Computed values

compound	space group	method	volume [Å³ per atom]
ordered Sc₀.₂₅In₀.₂₅Al₀.₅N	C2/m, no. 12	PBEsol	10.1